Calculated properties

Q: What does r²SCAN with semicore states give for the 99 O atoms in amorphous 2:1:1 indium-gallium-zinc oxide (defect-free, melt-quenched sample 7) (remark: such values missed their lab check; a learned potential made the glass)?
A: The mean absolute ¹⁷O quadrupolar coupling constant C_Q over all sites is 3.77 MHz, the mean absolute ¹⁷O quadrupolar coupling constant C_Q over the 54 sites coordinated by 3 metal atoms is 4.74 MHz and the mean absolute ¹⁷O quadrupolar coupling constant C_Q over the 45 sites coordinated by 4 metal atoms is 2.61 MHz.

Q: What does transition-state theory on ωB97M-V//PBE0-D3(BJ) give for the gas-phase reaction RuCp2 + NH3 → RuCp(NH2) + CpH (remark: not checked against measurements; the saddle lies below the separated products; the barrier from the reactants' complex may be much higher)?
A: The log10(k′/s⁻¹), with k′ the pseudo-first-order rate constant at 100 Pa co-reactant and 200 °C is -23.6, the log10(k′/s⁻¹), with k′ the pseudo-first-order rate constant at 100 Pa co-reactant and 300 °C is -18.9 and the log10(k′/s⁻¹), with k′ the pseudo-first-order rate constant at 100 Pa co-reactant and 400 °C is -15.5.